DFT results

* Cu5Sc [P6/mmm, No. 191], Zn replacing Cu (Zn_Cu) (6-fold site), 1 in 30: r²SCAN+rVV10 density of electronic states g(E) within roughly 0.4 eV on either side of the Fermi level 0.536 states/eV per atom
* HgSn2Pb3Te6 [Pm, No. 6], Al replacing Pb (Al_Pb) (site 2 of 3), 1 in 6: r²SCAN density of electronic states g(E) within roughly 0.4 eV on either side of the Fermi level 0.223 states/eV per atom
* SnNi2Pd [P4/mmm, No. 123], Ag replacing Pd (Ag_Pd), 1 in 8: optPBE-vdW (remark: doubtful: the average over energy may be far from the value at the Fermi level itself, and can even change the other way) density of electronic states g(E) within roughly 0.4 eV on either side of the Fermi level 0.592 states/eV per atom
* LaPtSn [P31m]: LAK density of electronic states g(E) within roughly 0.4 eV on either side of the Fermi level 0.337 states/eV per atom